hybrid DFT (HSE06) predicts that TaAg5 [C2/m] has a heat of formation of 0.25 eV per atom.
DFT (r2SCAN) gives tetragonal Ag8Cd [No. 139] a heat of formation of -0.02 eV per atom.
MACE-MPA-0 (machine-learned potential) gives tetragonal La2Sc3Ga2N7 [No. 107] a heat of formation of -1.08 eV per atom.
hybrid DFT (HSE06) predicts that AgAuAl2S4 [P2221] (remark: doubtful: it includes the strain energy of another functional's geometry) has a heat of formation of -0.79 eV per atom.
MACE-MPA-0 (machine-learned potential) gives rhombohedral LaTlSe2 [No. 166] a heat of formation of -1.47 eV per atom.
hybrid DFT (HSE06) predicts that orthorhombic Zr4N3O [No. 65] (remark: doubtful: it includes the strain energy of another functional's geometry) has a heat of formation of -2.06 eV per atom.
rev-vdW-DF2 predicts that trigonal Zr5S6Te4 [No. 156] has a heat of formation of -1.38 eV per atom.
DFT (r2SCAN) gives tetragonal Sr4BaS5 [No. 87] a heat of formation of -2.45 eV per atom.
DFT-LDA gives cubic SrAg5 [No. 216] a heat of formation of -0.15 eV per atom.
TM gives trigonal Sc2TiAs3 [No. 164] (remark: doubtful: it includes the strain energy of another functional's geometry) a heat of formation of -1.26 eV per atom.
PET-MAD-S 1.6 (machine-learned potential) predicts that rhombohedral Zr7C3N4 [No. 166] has a heat of formation of -1.63 eV per atom.
DFT (PBEsol) gives trigonal NaLi2LaBi2 [No. 164] a heat of formation of -0.73 eV per atom.
N12 gives tetragonal FePt4PdAs [No. 123] (remark: doubtful: it includes the strain energy of another functional's geometry) a heat of formation of -0.21 eV per atom.
LAK gives tetragonal TaPt6Sn [No. 123] (remark: doubtful: it includes the strain energy of another functional's geometry) a heat of formation of -0.50 eV per atom.
DFT-LDA gives rhombohedral Zn2SSe [No. 160] (remark: doubtful: it includes the strain energy of another functional's geometry) a heat of formation of -0.76 eV per atom.
r²SCAN+SOC predicts that tetragonal Nb2TaAu2 [No. 139] has a heat of formation of -0.20 eV per atom.
DFT (PBEsol) gives orthorhombic Lu3FeO6 [No. 36] a heat of formation of -3.04 eV per atom.
rSCAN predicts that cubic MnCo2In [No. 225] has a heat of formation of -0.01 eV per atom.
vdW-DF-C09 predicts that cubic perovskite BaNbO3 [No. 221] has a heat of formation of -3.33 eV per atom.
PET-OMat-S (machine-learned potential) gives hexagonal Fe6AlGaSi4 [No. 191] a heat of formation of -0.32 eV per atom.
vdW-DF2 gives cubic TiWCo6 [No. 225] a heat of formation of -0.20 eV per atom.
hybrid DFT (HSE06) gives Bi3SbS3 [P21/m] a heat of formation of -0.17 eV per atom.
PET-OMat-S (machine-learned potential) predicts that orthorhombic La3Pb7 [No. 65] has a heat of formation of -0.47 eV per atom.
DFT (r2SCAN) predicts that ZrNb2WC4 [C2/m] has a heat of formation of -0.58 eV per atom.